At the ωB97M-V/C-PCM//B3LYP-D4 level, Sn–O bond cleavage in Sn(OH)3-OSn(OH)3 (SnO2 cluster model) by HO2⁻ in aqueous solution with the anion's O–O bond left intact (3 further explicit waters, etchant at 1 mol/L, a path on which the metal first binds the new group) (remark: this method missed its lab check; the change with temperature is unreliable; rough, as its top isn't a saddle; the metal has fewer neighbors than in many solids, so may react far more easily than its film; the metal may hold too few waters; ωB97M-V's barriers on metals are below measured ones; forms with a further bridge, which can be much lower, were left out) shows a base-10 logarithm of the per-bond Eyring rate in s⁻¹ at 80 °C and an etchant concentration of 1 mol L⁻¹ of 5.8.
At the DLPNO-CCSD(T)/CBS//B3LYP-D4 plus ωB97M-V/SMD solvation level, OH⁻-induced rupture of the Si-O linkage in the SiH2(GeH3)-OH cluster (a model of SiGe) in aqueous solution (3 further explicit waters, etchant at 1 mol/L, associative path) (remark: this method missed its lab check; the change with temperature is unreliable) shows a base-10 logarithm of the per-bond Eyring rate in s⁻¹ at 80 °C and an etchant concentration of 1 mol L⁻¹ of 2.9.
According to ωB97M-V/C-PCM//B3LYP-D4, the aqueous cleavage of the Ge-Ge bond of GeH(GeH3)2-GeH3 (a cluster model of germanium) by water (helped by H3PO4) (3 further explicit waters, etchant at 1 mol/L, direct path with no adduct) (remark: this method missed its lab check; the change with temperature is unreliable; rough, as its top isn't a saddle; ωB97M-V's barriers for Ge and SiGe are far above those from measured etch rates) has a base-10 logarithm of the per-bond Eyring rate in s⁻¹ at 80 °C and an etchant concentration of 1 mol L⁻¹ of -19.3 and a base-10 logarithm of the per-bond Eyring rate in s⁻¹ at 160 °C and an etchant concentration of 1 mol L⁻¹ of -15.0.
According to ωB97M-V/C-PCM//B3LYP-D4, F⁻-mediated splitting of Si(OH)3-OSi(OH)2F (SiO2 model cluster) at its Si–O bond under aqueous conditions (3 further explicit waters, etchant at 1 mol/L, associative path) (remark: this method missed its lab check; the change with temperature is unreliable) has a base-10 logarithm of the per-bond Eyring rate in s⁻¹ at 80 °C and an etchant concentration of 1 mol L⁻¹ of 6.0.
According to ωB97M-V/SMD//B3LYP-D4, OH⁻-driven scission of the Hf–O bond of Hf(OH)3–OAl(OH)2(H2O), a cluster model of doped or mixed HfO2, in aqueous solution (3 further explicit waters, etchant at 1 mol/L, hydrolysis) (remark: this method missed its lab check; the change with temperature is unreliable; the metal has fewer neighbors than in many solids, so may react far more easily than its film; the metal may hold too few waters; ωB97M-V's barriers on metals are below measured ones; forms with a further bridge, which can be much lower, were left out) has a base-10 logarithm of the per-bond Eyring rate in s⁻¹ at 80 °C and an etchant concentration of 1 mol L⁻¹ of 6.3.
According to PBE0-D3(BJ)/SMD//B3LYP-D4, the H3PO4-induced splitting of the Si–N bond in a water-solvated silicon nitride cluster (SiF3-NHSiH3) (1 further explicit water, etchant at 1 mol/L, associative path) (remark: this method missed its lab check; the change with temperature is unreliable; ωB97M-V's Si-N barriers are far below those from measured etch rates) has a base-10 logarithm of the per-bond Eyring rate in s⁻¹ at 80 °C and an etchant concentration of 1 mol L⁻¹ of 5.8 and a base-10 logarithm of the per-bond Eyring rate in s⁻¹ at 160 °C and an etchant concentration of 1 mol L⁻¹ of 6.3.
At the r2SCAN-D4/SMD//B3LYP-D4 level, the aqueous cleavage of the Hf-N bond of Hf(OH)3-NHHf(OH)3 (a cluster model of the oxidised surface of a nitride of Hf) by HF with H3O⁺ (3 further explicit waters, etchant at 1 mol/L, its parts already together, a path on which the metal first binds the new group) (remark: this method missed its lab check; the change with temperature is unreliable; the metal has fewer neighbors than in many solids, so may react far more easily than its film; the metal may hold too few waters; ωB97M-V's barriers on metals are below measured ones; forms with a further bridge, which can be much lower, were left out) shows a log₁₀(k_TST/s⁻¹) per bond (80 °C, [preassociated etchant] = 1 M) of 4.5.
At the ωB97M-V/C-PCM//B3LYP-D4 level, the H3PO4-aided breaking of the Si-Si bond by H2O under aqueous conditions in silicon modeled as the cluster Si(SiH3)3-SiH3 (3 further explicit waters, etchant at 1 mol/L, associative path) (remark: this method missed its lab check; the change with temperature is unreliable) shows a base-10 logarithm of the per-bond Eyring rate in s⁻¹ at 80 °C and an etchant concentration of 1 mol L⁻¹ of -16.6 and a base-10 logarithm of the per-bond Eyring rate in s⁻¹ at 160 °C and an etchant concentration of 1 mol L⁻¹ of -12.9.